Simulation summary

Compound, Symmetry, Case, Method, Remark, Result
CaI2, R-3m, "isolated sheet, 1L", HSEsol, -, ionisation energy 7.45 eV
CoSn2, I4/mcm, "point defect Sb(Sn), 1 of 16 replaced", DFT-PBEsol, -, energy of substitution 0.22 eV
Fe7Si, I4/mmm, -, DFT-PBEsol, -, elastic stiffness constant C13 175.3 GPa; elastic stiffness constant C33 312.7 GPa; elastic stiffness constant C44 158.9 GPa; largest atomic spin magnetic moment 2.290 μ_B; ν (Hill average) 0.286; polycrystalline longitudinal sound velocity 6.616 km s⁻¹
TiMo2Al8, Cm, "point defect Fe(Mo) (next to 12 Al), 1 of 10 replaced", DFT-PBEsol, -, energy of substitution 0.79 eV
P2WO8, P-1, "point defect H(O) (site 4 of 6), 1 of 32 replaced", rVV10, doubtful: the cell isn't fully relaxed, net μ_spin per cell 0.331 μ_B; largest atomic spin magnetic moment 0.067 μ_B
La2Pt3NiIn2 (11-20), P3m1, 4.6 Å thick layer, DFT-r2SCAN, -, average nearest-neighbour interatomic distance 2.621 Å; z_max − z_min of the slab's atomic positions 2.656 Å; minimum atomic pair distance r_min 2.483 Å
HoOH (110), F-43m, 9.2 Å thick layer, DFT-PBEsol, -, electron affinity χ 3.48 eV
RhPt3, I4/mmm, -, optB88-vdW, -, density of electronic states g(E) within roughly 0.4 eV on either side of the Fermi level 1.620 states/eV per atom
alpha-SrSiO3, -, "point defect Co(Si) (site 2 of 2), 1 of 6 replaced", DFT-r2SCAN, -, energy of substitution 7.29 eV
BaCaC2O6, P2_1/m, "point defect P(O) (site 4 of 4), 1 of 24 replaced", DFT-r2SCAN, doubtful: the cell isn't fully relaxed, net μ_spin per cell 1 μ_B; largest atomic spin magnetic moment 0.232 μ_B
Li4Ga4S4Te3Se, P1, -, PET-OMat-S (machine-learned potential), -, average volume per atom 24.4 A^3/atom
Ti3Nb2MoSi2, C2, -, DFT-r2SCAN, -, density 6.400 g cm⁻³; average nearest-neighbour interatomic distance 2.559 Å; lattice parameter a 7.056 Å; b-axis lattice constant 7.067 Å; c-axis length 5.011 Å; interaxial angle β in the conventional cell 90.12 deg
Rb2CdSnCl6, R-3, -, rVV10, without LO-TO splitting, highest Γ-point phonon frequency 258 cm^-1
CuGeNO, Pmc21, "(010) surface, 13.5 Å film", DFT-r2SCAN, -, ionisation energy 5.64 eV
Sr2SnO4, Cmce, "point defect Ir(Sn), 1 of 4 replaced", DFT-PBEsol, -, energy of substitution 3.38 eV
HfNbCSn (11-20), P-3m1, 6.5 Å thick layer, r2SCAN+SOC, -, density of electronic states g(E) within roughly 0.2 eV on either side of the Fermi level 0.609 states/eV per atom
Hf2Ta3Ge4, P2_1/c, -, r2SCAN-L, -, density of electronic states g(E) within roughly 0.4 eV on either side of the Fermi level 0.365 states/eV per atom
VMnRuZn, F-43m, "point defect Hg(Zn), 1 of 8 replaced", DFT-r2SCAN, doubtful, energy of substitution 1.37 eV
Cs2AlH4F, P4/mmm, -, MGGAC, -, computed E_gap 2.87 eV
MoPd2Ge3, Pmc2_1, -, DFT-PBEsol, -, density of electronic states g(E) within roughly 0.4 eV on either side of the Fermi level 0.302 states/eV per atom; isotropic shear modulus μ (Hill approximation) 78.06 GPa; isotropic Young's modulus in the Voigt–Reuss–Hill (VRH) scheme 203.1 GPa; ν (Hill average) 0.301; polycrystalline longitudinal sound velocity 5.400 km s⁻¹; transverse wave speed cT in a polycrystalline solid 2.882 km s⁻¹
C40 MoSi2, -, "point defect Mg(Si), 1 of 18 replaced", DFT-HSE06, doubtful: it includes the strain energy of another functional's geometry, energy of substitution 1.15 eV
HgS, P42/mnm, "(001) surface, 12.5 Å film", r2SCAN-L, -, electron affinity χ 5.07 eV
C15 TiCo2, Fd-3m, "point defect Sb(Ti), 1 of 16 replaced", DFT-PBEsol, doubtful, net μ_spin per cell 3.901 μ_B; largest atomic spin magnetic moment 0.177 μ_B
Au7Cu2, P-62m, "point defect Hg(Au) (12-fold site), 1 of 21 replaced", DFT-r2SCAN, -, energy of substitution 0.16 eV
Co2IrPdSi2, P-4m2, -, DFT-HSE06, -, computed E_gap 0.00 eV
HfGa2Al3, P-4m2, -, r2SCAN+D3(BJ)-ATM, -, density of electronic states g(E) within roughly 0.4 eV on either side of the Fermi level 0.348 states/eV per atom
beta-HCoO2 (11-20), -, 11.4 Å thick layer, MACE-MPA-0 (machine-learned potential), -, surface energy 1.22 J/m^2
Ra2BiSb3O12, C2, -, DFT-HSE06, -, computed E_gap 3.50 eV
Y3IrCuNiAl3, P-6, -, OFR2, -, average volume per atom 18.6 A^3/atom
MnFeGe, Pnma, "point defect Si(Ge), doped with 12.5% silicon", DFT-PBEsol, -, density of electronic states g(E) within roughly 0.4 eV on either side of the Fermi level 0.592 states/eV per atom; spin polarisation in the vicinity of the Fermi level -42.52 %; net μ_spin per cell 38.67 μ_B; largest atomic spin magnetic moment 2.930 μ_B
Ti4N3, I4/mmm, -, PET-OMAD-S (machine-learned potential), -, B0 215 GPa
Ga4AlAs5 (100), I-4, 13.5 Å thick layer, DFT-r2SCAN, -, ionisation energy 4.70 eV